We ran PBEsol on NaLi3O4 [C2/m] and found that its average nearest-neighbor distance around Li (CN = 6) is 2.113 Å and its average nearest-neighbor distance around Na (CN = 6) is 2.311 Å.